1. wurtzite OZn, sodium–copper defect pair (Na_Zn–Cu_Zn), charge 0, spin 1, about Cs symmetry, nucleus: Cu with 4 O at 1.84 to 1.93 Å, part of the defect and with the most spin: PBEsol on HSE06 geometries (remark: transition-metal guests' couplings missed their lab check; much of the isotropic part may be the PAW potential's error; the orbital term is left out, and may be large) isotropic ⁶³Cu HFCC -131 MHz